According to r2SCAN, a substitutional Te dopant (Te_Si) (site 2 of 3) in open-framework silicon (Si24) (1 of 36 replaced) (remark: doubtful) has a net spin moment of the cell of 0.222 μB and a largest spin moment on one atom of 0.036 μB.